Calculated properties

Crystal & System & Method & Remark & Shortest Ru-Ir distance [Å] & Bader charge of the Ru solute [e] & Expansion normal to the boundary, relative to the clean one [Å] \\
\hline
Ru at the Σ7(321)[-111] symmetric tilt GB in fcc Ir & taking the place of iridium atoms, 3.62 solute atoms per square nanometre & r²SCAN & the solute's site lies off the boundary plane & 2.59 & 0.38 & -0.02 \\